formula & case & theory & remark & result \\
\hline
the gas-phase dissociation AlH(NiPr2) → AlH + NiPr2 & - & CCSD(T)//ωB97X-D3(BJ) & not checked against measurements & D_0 2.43 eV \\
amorphous In-Zn oxide (In:Zn = 1:5) & In atom (neighbours O at 2.13, 2.14, 2.15 and 2.20 Å; nearest metal Zn at 2.98 Å; 2.73 Å from the defect) with the most spin in its sphere at an O vacancy holding one H (charge 0; as H on metal; the missing O was bonded to 1 In and 3 Zn; nearest metals Zn at 1.9 Å, Zn at 2.2 Å, Zn at 2.2 Å, In at 2.7 Å and Zn at 3.1 Å) & HSE06 on r2SCAN geometries & a learned potential made the glass; it may ionize in a larger cell; this form is never the stable one in HSE06 & atomic s spin population ρ$_{s}$ in the PAW sphere 0.094 electrons; p-electron spin moment of the atom within its PAW sphere 0.061 electrons; d component of the site-projected spin magnetisation (PAW sphere) 0.010 electrons \\
Ru(acac)2(CO)$_{2}$* ⟶ Ru(acac)2(CO)* + CO* over Ru(0001) at a precoverage of 5.0 O nm⁻² & 1.59 nm² cell, acac: acetylacetonate & rev-vdW-DF2 & this method missed its lab check on clean surfaces' barriers & forward activation barrier from the adsorbed reactant 0.29 eV; TS energy shift, covered minus clean surface, gas-referenced 0.50 eV \\
gas-phase dissociation Hf(NH2)3(NMe2) → Hf(NH2)3 + NMe2 & - & CCSD(T)//ωB97X-D3(BJ) & not checked against measurements & D_0 4.09 eV \\